Computed values

| crystal | space group | functional | remark | energy of mixing from PdAgO2 and NiAgO2 in the P2/m structure [meV/atom] |
|---|---|---|---|---|
| NiPdAg2O4 | P2/m | PET-OMAD-S (machine-learned potential) | doubtful: the cell and its end members may not have kept one structure | 31.10 |